Calculated properties

## PtNb2Se6 (C2/m), neutral Se vacancy (site 1 of 3), 27-atom cell
HSE06+D3(BJ) results
density of states within about 0.4 eV of the Fermi energy: 0.226 states/eV per atom